First-principles data

* CuBiO2 in Immm: DFT-LDA (remark: doubtful: it includes the strain energy of another functional's geometry) energy difference ΔE with respect to the Pma2 phase -171.8 meV/atom